LaF₃(0001), ligand transfer F* + Al(CH3)3 → CH3* + AlF(CH3)2, which hands CH3 to a top La atom (originally bonded to 9 F; already with 1 CH3 in place of as many F), 1.33 nm² cell; r2SCAN+rVV10; atomic charge of the reacting F atom at the transition state from Bader analysis -0.89 e; atomic charge of the reacting Al atom at the transition state from Bader analysis 2.42 e; atomic charge of the reacting C atom at the transition state from Bader analysis -0.44 e
AlN(10-10), with one OH on each top Al and one H on each top N, etch step *Al + *OH + HF(g) + H2O(g) → *Al-F + H2O(g) + H2O(g) (HF turning OH into H2O, with H2O as the proton's relay), 0.93 nm² cell; r2SCAN+rVV10 (remark: the surface is metastable, as it has a lower form; charges from the smooth valence density); Bader effective charge of the reacting F atom at the reaction's saddle point -0.82 e
RuAl(110) with 1.0 fluorine atoms per square nanometre on the terrace, etch step *RuF + *F → RuF2(g) (the Ru is an adatom, and takes F from the terrace), 1.00 nm² cell; r2SCAN+rVV10 (remark: r2SCAN+rVV10's magnetism here may be an artefact); atomic charge of the reacting F atom at the transition state from Bader analysis -0.63 e
bare Pt(111), reaction F* + H* → HF (ligand's removal by adsorbed hydrogen; following HF → F* + H*), 1.07 nm² cell; r2SCAN+rVV10 (remark: its electronic state is in doubt); Bader partial charge of the reacting fluorine atom at the transition state -0.59 e; Bader partial charge of the reacting hydrogen atom at the transition state 0.30 e